{"compound": "low quartz (silica)", "system": "B_Si-Mg_Si pair, charge 0, spin 1/2, about C1 symmetry, nucleus: O with 1 O at 1.33 Å and 1 Si at 1.72 Å, 1.33 Å from the atom with the most spin", "method": "DD-PBE0 on HSE06 geometries", "isotropic ¹⁷O hyperfine coupling a [MHz]": -42.6, "axial ¹⁷O hyperfine coupling b (A∥ = a + 2b) [MHz]": -58.6, "quadrupole coupling eQVzz/h of ¹⁷O [MHz]": -14.3, "net spin on the atom (in its Voronoi cell) [electrons]": 0.301}
{"compound": "monoclinic HfO2", "space_group": "P21/c", "system": "interstitial Mo, charge +1, spin 1/2, about C1 symmetry, nucleus: O with 1 Mo at 2.10 Å and 3 Hf at 2.10 to 2.18 Å, 2.1 Å from the atom with the most spin", "method": "r2SCAN on HSE06 geometries", "remark": "in a test radical the isotropic part was over 25% off the all-electron value", "isotropic ¹⁷O hyperfine coupling a [MHz]": -1.54, "axial ¹⁷O hyperfine coupling b (A∥ = a + 2b) [MHz]": -2.91}
{"compound": "alpha-alumina", "space_group": "R3̄c", "system": "Cᵢ, charge +3, spin 1/2, about C1 symmetry, nucleus: O with 1 C at 1.37 Å and 3 Al at 1.95 to 2.24 Å, 1.37 Å from the atom with the most spin", "method": "DD-PBE0 on HSE06 geometries", "remark": "a lower, rearranged state exists", "isotropic ¹⁷O hyperfine coupling a [MHz]": -26.9, "axial ¹⁷O hyperfine coupling b (A∥ = a + 2b) [MHz]": -14.6, "quadrupole coupling eQVzz/h of ¹⁷O [MHz]": -7.94, "net spin on the atom (in its Voronoi cell) [electrons]": 0.072}